First-principles data

Formula & Symmetry & Case & Theory & Result & observed \\
\hline
ordered In$_{0.8}$Al$_{0.2}$N & Imm2 & under uniaxial strain of +2.4% in the [010] direction, other dimensions fixed & B1WC & calculated energy gap 0.85 eV & - \\
SiC & I2$_1$2$_1$2$_1$ & - & HSE06 & calculated energy gap 0.17 eV & SiC (6H, P63mc): band gap 3.05 eV (298 K) \\
ScLaPt$_2$Al$_2$ & P-3m1 & external pressure of 12 GPa & vdW-DF3-opt1 & atomic volume 17.9 Å^3/atom & - \\
AuAg$_2$Zn & P4/mmm & - & PET-OMAD-S (machine-learned potential) & elastic stiffness coefficient c$_{44}$ 44.56 GPa; Poisson's ratio ν$_H$ in the Hill approximation 0.363; polycrystalline longitudinal elastic wave velocity v$_l$ 3.685 km/s; transverse sound velocity v$_t$ of the polycrystalline aggregate 1.710 km/s; Debye temperature from elastic wave velocities 227.9 K & - \\
NbMoRh$_2$Pt$_2$Zn$_2$ & C222 & - & PBEsol & bulk modulus B 244 GPa & - \\
ReGe & P2$_1$3 & using the ReSi cell parameters & HSE06 & DOS within ~0.2 eV of E$_F$ 0.456 states/eV per atom & - \\
In$_3$Al$_2$P$_2$As$_3$ & R3m & (0001) biaxial strain, ε$_∥$ = +1%, ε$_⊥$ = 0 & HSE06 & lowest optical-branch frequency at the BZ center (negative for an imaginary mode) 39.30 cm-1 & - \\
In$_4$AlP$_4$As & Imm2 & - & HSE06 & calculated minimum vertical band gap 1.530 eV & - \\
Cs$_2$Ag$_2$ZrS$_3$Se & P1 & - & optB88-vdW & average electron effective mass 0.36 m₀ & - \\
Sc$_3$InY$_2$N$_6$ & Pmmm & - & HSE06 & calculated energy gap 1.52 eV & - \\
Na$_3$Ag$_3$Sb$_2$ & R-3m & - & r2SCAN & E$_f$ -0.33 eV/atom & - \\
LaSc$_2$Mg$_3$ & P4/mmm & - & rMS-RPBEl & atomic volume 26.4 Å^3/atom & - \\